{"compound": "rock salt Al0.67Sc0.33N with Ca on 8.33% of the cation sites and Hf on 8.33% of the cation sites", "system": "stress-free, one quasi-random Al24Sc16Hf4Ca4N48 cell", "method": "r2SCAN+rVV10", "effective CN of Al": 5.5, "average bond length of Al [Å]": 2.083, "effective CN of Sc": 5.8, "average bond length of Sc [Å]": 2.194, "effective CN of Ca": 5.8, "average bond length of Ca [Å]": 2.309}
{"compound": "gas-phase dissociation CoEt(CO)4 → Co(CO)4 + C2H5", "method": "PBE0-D3(BJ)//ωB97X-D3(BJ)", "remark": "not checked against measurements; the double hybrid and the other functionals disagree", "dissociation energy at 0 K [eV]": 1.41}